Simulation summary

## LiMnAs [P4/nmm, No. 129], neutral Mn vacancy (V_{Mn}), 24 atoms per supercell, pure elements as reference
SevenNet-0 (machine-learned potential) results
E_f: 0.3 eV

## CsCl-type AgCd, neutral Ag-on-Cd antisite (Ag_{Cd}), in the silver-rich limit, using a cell of 32 atoms
PET-OMAD-S (machine-learned potential) results
E_f: 0.0 eV

## hexagonal NbB2, neutral B self-interstitial (B_{i}), in the niobium-rich limit, using a cell of 24 atoms
AM05 results
remark: doubtful: it includes the strain energy of another functional's geometry
E_f: 6.9 eV

## zinc-blende ZnSe [F-43m, No. 216], neutral Se vacancy (V_{Se}), in the zinc-rich limit, using a cell of 32 atoms
PET-OMat-S+D3(BJ) (machine-learned potential) results
E_f: 2.3 eV

## Zr2S3Se [P-3m1, No. 164], neutral Zr vacancy (V_{Zr}) (site 2 of 3), 36 atoms per supercell, pure elements as reference
PET-OMat-S+D3(BJ) (machine-learned potential) results
E_f: 7.0 eV

## ScInAl2N4 [P3m1], neutral Sc-on-Al antisite (site 2 of 2), 32-atom cell, from the pure elements
DFT (r2SCAN) results
E_f: -0.9 eV

## Heusler TiFe2Sn, neutral Sn-on-Ti antisite (Sn_{Ti}), 32 atoms per supercell, pure elements as reference
PET-OMat-S (machine-learned potential) results
E_f: 2.3 eV

## MgAg3 [I4/mmm, No. 139], neutral Ag vacancy (V_{Ag}) (site 2 of 2), in the silver-rich limit, using a cell of 32 atoms
PET-MAD-S 1.6 (machine-learned potential) results
E_f: 0.8 eV

## CdI2-type HfSe2, neutral interstitial H (H_{i}), biaxially strained by +0.8% in the (0001) plane, supercell of 27 atoms, hafnium-rich
vdW-DF results
remark: doubtful: it includes the strain energy of another functional's geometry
E_f: 1.4 eV

## GeSb2S2Te2, neutral Te-on-S antisite (3-fold site) in a sheet, 28-atom cell, from the pure elements
DFT-PBE results
E_f: 0.0 eV

## Al2InGa9N12 [Cm, No. 8], neutral N vacancy (V_{N}) (site 1 of 8), 24 atoms per supercell, pure elements as reference
PET-MAD-S 1.6 (machine-learned potential) results
E_f: 2.7 eV

## GaAl5As6 [P3m1, No. 156], neutral Ga-on-As antisite (Ga_{As}) (site 1 of 6), 48 atoms per supercell, pure elements as reference
DFT-PBEsol results
remark: doubtful: it includes the strain energy of another functional's geometry
E_f: 2.6 eV